[r²SCAN+rVV10] HgCd7Te8 in F-43m: formation energy per atom = -0.47 eV atom⁻¹
[r²SCAN] Mo0.5Nb1.5O5 in C2/c, disordered solid solution: formation energy per atom = -2.67 eV atom⁻¹
[r²SCAN] Al0.746Ni0.254 in Fm-3m, disordered solid solution: formation energy per atom = -0.24 eV atom⁻¹
[r²SCAN+U] Ni2FeO2(BO3) ludwigite: formation energy per atom = -1.80 eV atom⁻¹
[r²SCAN] monoclinic Cu2SiS3: formation energy per atom = -0.55 eV atom⁻¹
[r²SCAN] CdSi0.375Ge0.625P2 in I-42d, disordered solid solution: formation energy per atom = -0.21 eV atom⁻¹
[r²SCAN] Pd5As in C2/m: formation energy per atom = -0.27 eV atom⁻¹
[r²SCAN] GdSc0.625Al0.375O3 in Pnma, disordered solid solution: formation energy per atom = -3.69 eV atom⁻¹
[r²SCAN] CoTi2S4 in C2/m: formation energy per atom = -1.34 eV atom⁻¹
[r²SCAN] ZrTe0.125O1.875 in P21/c, disordered solid solution (remark: The cell didn't keep the structure that is given, since its atoms moved up to 1.7 Å from their sites, so its values are those of a distorted form): formation energy per atom = -3.43 eV atom⁻¹
[r²SCAN+rVV10] In0.108Al0.892P in F-43m, random alloy: formation energy per atom = -0.68 eV atom⁻¹
[r²SCAN] Hf0.262Sn0.738O2 in P42/mnm, disordered solid solution: formation energy per atom = -2.35 eV atom⁻¹
[r²SCAN+rVV10] Cu2HgSnTe0.4S3.6 in I-42m, random alloy: formation energy per atom = -0.35 eV atom⁻¹
[r²SCAN] Ca2Ge0.875Si0.125O4 in Pnma, random alloy: formation energy per atom = -2.87 eV atom⁻¹
[r²SCAN] tetragonal Pt2Si: formation energy per atom = -0.77 eV atom⁻¹; vs expt.: formation enthalpy -213 kJ/mol, or -0.737 eV/atom (298 K)
[r²SCAN+rVV10] NbS3-I: formation energy per atom = -0.95 eV atom⁻¹
[r²SCAN+U] LaNiO2 in P4/mmm: formation energy per atom = -2.44 eV atom⁻¹
[r²SCAN] Mn2CoAl2B2 in Cmmm: formation energy per atom = -0.44 eV atom⁻¹
[r²SCAN] Ga1.5Y0.5O3 in C2/m, random alloy (remark: The cell didn't keep the structure that is given, since its atoms lie 0.33 Å (rms) from their sites, so its values are those of a distorted form): formation energy per atom = -2.44 eV atom⁻¹
[r²SCAN+U+rVV10] Co3TeO8 in R-3m: formation energy per atom = -0.99 eV atom⁻¹
[r²SCAN+rVV10] La2Zr2O5Te2 in I4/mmm: formation energy per atom = -3.16 eV atom⁻¹
[r²SCAN] Re2N in P63/mmc: formation energy per atom = -0.05 eV atom⁻¹; vs expt.: Re2N (phase not stated): formation enthalpy 1 kcal/mol (298 K)
[r²SCAN+rVV10] HfSiSe in P4/nmm: formation energy per atom = -1.13 eV atom⁻¹
[r²SCAN+U] Zn0.375Mg0.625V2O4 in I41/a, random alloy: formation energy per atom = -2.56 eV atom⁻¹